With PET-MAD-S 1.6 (machine-learned potential), we obtain for a Zn-on-Mg substitution (4-fold site) in Ba$_{2}$Mg$_{3}$In$_{4}$Al [C222, No. 21] (1 of 9 replaced) a substitutional energy of 0.22 eV.
With r2SCAN+rVV10, we obtain for a Li-on-Cu substitution (site 2 of 3) in Y$_{6}$CoCu$_{5}$ [C2/m, No. 12] (1 of 10 replaced) a substitutional energy of 0.62 eV.
With DFT (PBEsol), we obtain for a Ga-on-Al substitution (next to 4 Al, 4 Nb and 4 Ti) in Ti$_{3}$NbMoAl$_{3}$ [P4mm, No. 99] (1 of 12 replaced) a substitutional energy of -0.21 eV.
With r2SCAN meta-GGA, we obtain for a vanadium-on-Nb substitution in TaNb$_{2}$W$_{4}$Mo [Pmmm, No. 47] (1 of 8 replaced) a substitutional energy of 0.05 eV.
With MACE-MPA-0 (machine-learned potential), we obtain for an Au-on-Ag substitution (next to 10 Ag) in ScAg$_{5}$ [P4/mmm, No. 123] (1 of 20 replaced) a substitutional energy of -0.17 eV.
With r2SCAN meta-GGA, we obtain for an Al-on-Sn substitution (9-fold site) in Ca$_{3}$Ni$_{2}$Sn$_{4}$ [C2/m, No. 12] (1 of 16 replaced) a substitutional energy of 0.30 eV.
With r2SCAN meta-GGA, we obtain for a Fe-on-Rh substitution in Y$_{2}$IrRh [P4/mmm, No. 123] (1 of 8 replaced) a substitutional energy of 2.25 eV.
Calculations on P substituting for N (next to 1 Al, 2 Ga and 1 Sc) in ScGa2AlN4 [Amm2] (1 in 16) with r2SCAN+rVV10 yield a substitutional energy of 2.65 eV.
Calculations on Mo substituting for W in Zr3WN6 [Cmc21] (1 in 4) with r2SCAN meta-GGA (remark: doubtful) yield a substitutional energy of 0.41 eV.
Calculations on a Gd-on-La substitution (14-fold site) in La$_{3}$Ir$_{2}$ [R-3, No. 148] (1 of 18 replaced) with PET-OMat-S (machine-learned potential) yield a substitutional energy of -0.14 eV.
With DFT (PBEsol), we obtain for Sb substituting for Sn (site 2 of 3) in Ba2Rh3IrSn4 [P-4m2] (1 in 16) a substitutional energy of -0.17 eV.
With HSE06 hybrid DFT, we obtain for a Sb-on-S substitution (site 1 of 3) in hexagonal digallium trisulfide (1 of 18 replaced) a substitutional energy of 2.35 eV.
With DFT-LDA, we obtain for a Mg-on-Co substitution in Co$_{2}$ZrSi$_{2}$ [I4/mmm, No. 139] (1 of 10 replaced) (remark: doubtful: it includes the strain energy of another functional's geometry) a substitutional energy of 2.67 eV.
With SevenNet-0 (machine-learned potential), we obtain for a P-on-As substitution in Sc$_{4}$AsTe$_{3}$ [Cmmm, No. 65] (1 of 4 replaced) a substitutional energy of -0.52 eV.
Calculations on a W-on-Nb substitution in SrNbIr$_{2}$Al [I-4m2, No. 119] (1 of 5 replaced) with PET-OMAD-S (machine-learned potential) yield a substitutional energy of 1.01 eV.
Calculations on a Zn-on-Ir substitution in A15 Nb$_{3}$Ir (1 of 8 replaced) with r2SCAN+SOC yield a substitutional energy of 1.95 eV.